DFT results

[DFT-r2SCAN] PdGe4 (Ccce): energy of formation = 0.07 eV per atom
[DFT-r2SCAN] W2Pt4Ni3 (No. 12), +2.4% uniaxial deformation along [100]: volume = 13.8 Å³ per atom
[DFT-PBEsol] Zn2HgSe3 (No. 1), with the lattice vectors of Zn2HgS3: mean electron mass = 0.50 electron masses
[DFT-HSE06] Si2Ge3 (No. 160), P = 6 GPa: calculated smallest direct gap = 1.732 eV